Calculated properties

We ran PBEsol+D3(BJ) on Cu4Zn2Sn2CSe7 (Cm) (distant pair) and found that its calculated energy gap between occupied and unoccupied states is 0.000 eV.
When a neutral O vacancy (V_O) (site 3 of 4) in α-copper(II) pyroarsenate (cell size N_atoms = 44) is calculated with r²SCAN+D3(BJ) (remark: not the ground state), the calculated energy gap between occupied and unoccupied states is 0.636 eV.
When a neutral Th vacancy (V_Th) in Rb2ThPbS4 (P2/m) (cell size N_atoms = 32) is calculated with DD-r²SCANH, the calculated energy gap between occupied and unoccupied states is 1.998 eV.
When MgV2P2O10 (C2/m) is calculated with HSE06, the calculated energy gap between occupied and unoccupied states is 3.598 eV and the max. atomic spin moment m_s is 0.796 μB.
We ran r2SCAN on substitutional Br on the Se site (Br_Se) (site 2 of 4) in ordered Cd0.375Zn0.625Se0.5Te0.5 (R3m) (Br doping level: 8.33%) and found that its calculated energy gap between occupied and unoccupied states is 0.000 eV.
When a neutral P vacancy (V_P) (site 5 of 7) in Ga4B3P7 (Cm) (cell size N_atoms = 42) is calculated with PBEsol (remark: doubtful: the moment doesn't fit the electron count, so bands are partly filled on this k-mesh), the calculated energy gap between occupied and unoccupied states is 0.000 eV.
We ran SCAN+rVV10 on a neutral Al antisite on the In site (Al_In) (site 3 of 5) in ordered In0.625Al0.375As0.5Sb0.5 (R3m) (cell size N_atoms = 64) and found that its calculated energy gap between occupied and unoccupied states is 0.000 eV.
When a neutral H vacancy (V_H) (site 3 of 4) in ZnN2H4Te (P2_1) (cell size N_atoms = 32) is calculated with PBEsol, the calculated energy gap between occupied and unoccupied states is 0.349 eV.
We ran r2SCAN on a neutral Zn vacancy (V_Zn) in ordered Hg0.75Zn0.25Se0.5Te0.5 (R3m) (cell size N_atoms = 32) and found that its calculated energy gap between occupied and unoccupied states is 0.000 eV.
When substitutional Ni on the Cu site (Ni_Cu) in alpha-copper indium diselenide (Ni doping level: 10%) is calculated with r2SCAN (remark: doubtful: the moment doesn't fit the electron count, so bands are partly filled on this k-mesh), the calculated energy gap between occupied and unoccupied states is 0.000 eV.
We ran LDA on substitutional Re on the Te site (Re_Te) (site 1 of 3) in α-arsenic tritelluride (1 in every 18 substituted) and found that its calculated energy gap between occupied and unoccupied states is 0.000 eV.
We ran BEEF-vdW on a neutral Ge vacancy (V_Ge) (site 8 of 11) in ordered Sn0.0625Ge0.9375 (Amm2) (cell size N_atoms = 32) and found that its calculated energy gap between occupied and unoccupied states is 0.000 eV.
When a neutral B vacancy (V_B) in sodium strontium orthoborate (NaSrBO3) (P2_1/c) (cell size N_atoms = 48) is calculated with HSEsol, the calculated energy gap between occupied and unoccupied states is 2.203 eV, the total spin magnetic moment of the cell is 3 μB and the max. atomic spin moment m_s is 0.990 μB.
We ran r2SCAN on Hg substituting for Al in Ga5AlAs2Sb4 (Pm) (1 in 4) and found that its calculated energy gap between occupied and unoccupied states is 0.000 eV.
We ran revPBE0 on substitutional Re on the Zn site (Re_Zn) in ilmenite-type zinc metastannate (R-3) (1 in every 8 substituted) and found that its calculated energy gap between occupied and unoccupied states is 2.031 eV and its total spin magnetic moment of the cell is 3 μB.
We ran LDA on YScIn2N4 (Cmmm) and found that its calculated energy gap between occupied and unoccupied states is 0.000 eV.
When a neutral F vacancy (V_F) (site 1 of 2) in post-perovskite sodium zinc fluoride (Cmcm) (cell size N_atoms = 30) is calculated with ωB97X, the calculated energy gap between occupied and unoccupied states is 5.144 eV and the max. atomic spin moment m_s is 0.124 μB.
When a neutral H vacancy (V_H) in Li4HF3 (Pm-3m) (cell size N_atoms = 32) is calculated with GW (G₀W₀@r²SCAN), the calculated energy gap between occupied and unoccupied states is 4.510 eV.
We ran HSE06 on a neutral Sb vacancy (site 4 of 4) in In7AlSb8 (Amm2) (32-atom cell) and found that its calculated energy gap between occupied and unoccupied states is 0.000 eV.
We ran LDA on ordered ZnSnAs0.5Sb1.5 (C2) and found that its calculated energy gap between occupied and unoccupied states is 0.039 eV.
We ran PBEsol on substitutional Mo on the Ge site (Mo_Ge) in Ge2As2Te5 (P-3m1) (1 in every 8 substituted) (remark: doubtful: the moment doesn't fit the electron count, so bands are partly filled on this k-mesh) and found that its calculated energy gap between occupied and unoccupied states is 0.000 eV.
When Sc4Rh5In (P4/mmm) is calculated with HSE06, the calculated energy gap between occupied and unoccupied states is 0.000 eV.
We ran RS-DDH on substitutional Au on the Zn site (Au_Zn) (site 3 of 5) in ordered BeZnS1.6Te0.4 (Cm) (1 in every 10 substituted) and found that its calculated energy gap between occupied and unoccupied states is 0.000 eV.
When a neutral Cd vacancy (V_Cd) in ordered Cd0.25Hg0.75Se0.75Te0.25 (R3m) (cell size N_atoms = 32) is calculated with LDA, the calculated energy gap between occupied and unoccupied states is 0.000 eV.